Computed values

With r2SCAN+rVV10, we obtain for a top Al atom (originally bonded to 6 F) carrying 1 Me2amd (the surface has 1 F fewer; Me2amd = N,N'-dimethylacetamidinate) on α-AlF3(01-12) at its sixfold site (1.92 nm² cell) a Bader charge on Al of 2.64 e, a Q_Bader(ligands, total) of -0.75 e, a displacement of the Al atom toward the vacuum of -0.09 Å, a smallest bond length linking the aluminum atom to the surface of 1.78 Å and a N_b(Al–surface), remaining of 5.

Calculations on Al on Ge's site in Ge4SeS3 (P-1) (an ordered alloy, on the 2i site with 3 S neighbours at a mean 2.44 Å) with r2SCAN+rVV10 yield a Bader charge of the Al atom in charge state +1 of 2.32 e, a Bader charge of the Al atom in charge state 0 of 1.74 e and a Bader charge of the Al atom in charge state -1 of 1.69 e.

Calculations on a top Al atom (originally bonded to 3 O) carrying 3 Cl and 1 THF (the surface has 3 H on its O atoms) on bare α-Al2O3(0001) (1.37 nm² cell) with r2SCAN+rVV10 (remark: a state may be metastable) yield a Bader charge on Al of 2.53 e, a Q_Bader(ligands, total) of -2.51 e, a displacement of the Al atom toward the vacuum of 2.14 Å, a smallest bond length linking the aluminum atom to the surface of 1.79 Å and a N_b(Al–surface), remaining of 1.